Calculated properties

According to LAK on r2SCAN geometries, a Ga atom (bonded to 4 O at 1.80 to 1.89 Å) (the higher in coupling of 2 such) in amorphous InGaZnO4 of low density (4.75 g/cm³) (defect-free, quenched sample 8) (remark: such values missed their lab check; a learned potential made the glass) has a quadrupole coupling C_Q of ⁷¹Ga of 20.9 MHz.